DFT results

We ran DD-PBE0 on HSE06 geometries on Li on Ga's site in wurtzite GaN (P63mc) (charge 0, spin 1, about Cs symmetry, nucleus: Ga with 4 N at 1.92 to 1.94 Å, 1.94 Å from the atom with the most spin, mean of 3 alike) and found that its quadrupole coupling eQVzz/h of ⁶⁹Ga is 12.6 MHz and its net spin on the atom (in its Voronoi cell) is -0.005 electrons.